Simulation summary

## O vacancy with added H near the amorphous SiO2/amorphous InGaZnO4 interface, 1.6 Å deep in a-SiO2, measured from interface 1
DFT-r2SCAN results
remark: one site in one model; a nearby site is lower; a lower state of another sort isn't counted; the passivant doesn't stay bonded at the defect; not checked against measurements
E_bind of H (isolated-atom reference, positive = stable against loss of the atom), same charge +1 with and without the atom: 4.22 eV

## Al on In's site with added H near the interface of amorphous HfO2 on amorphous In3GaZn2O8, 3.3 Å into the amorphous In3GaZn2O8 from interface 1
DFT-HSE06 results
remark: one site in one model; includes a wider rearrangement of the stack; its depth differs with its charge; not checked against measurements
H binding energy with E_F at the valence band edge of a-In3GaZn2O8 (free-atom reference, positive = bound): 4.57 eV